Computed values

Task: estimate the HSE06 hybrid DFT result for Cs2ZrBrCl5 [Cm] (remark: doubtful: it includes the strain energy of another functional's geometry).
Answer: Cs2ZrCl6–Cs2ZrBr6 mixing energy (P-3m1 endmembers as reference) 1.944 meV per atom